Calculated properties

Crystal	Space group	System	Functional	Remark	Enthalpy relative to the I4mm structure [meV/atom]
AgAlO2	P63/mmc	at 8 GPa	PBE+D2	doubtful: it includes the strain energy of another functional's geometry	-948.9